First-principles data

Mo(111) with subsurface interstitial H, weakest-bound of 8 H_ads per cell (15.5 nm⁻²) taken to its lowest-energy H_sub site ≤ 2.15 Å deep, the rest remaining H_ads by RPBE on rescaled rev-vdW-DF2 geometries (remark: the same calculation in rev-vdW-DF2 missed its lab check on pure metals) => energy relative to the adsorbed state H* 0.73 eV